{"compound": "amorphous InGaZnO4", "system": "O atom (bonded to 3 In; 3.41 Å from the defect) at interstitial H (charge -1; as H on metal; nearest metals In at 1.8 Å, In at 1.9 Å, Ga at 3.1 Å, Ga at 3.2 Å and Zn at 3.4 Å)", "method": "r2SCAN meta-GGA", "remark": "such values missed their lab check; a learned potential made the glass; usually not the lowest form at this charge; includes a lasting rearrangement of the glass", "¹⁷O quadrupolar coupling constant C_Q [MHz]": 6.23, "electric field gradient asymmetry parameter": 0.41}